{"compound": "Zn3CdAs8", "space_group": "C222", "system": "neutral Zn vacancy (site 2 of 2), 24-atom cell, from the pure elements", "method": "PBEsol", "energy of formation [eV]": 1.90}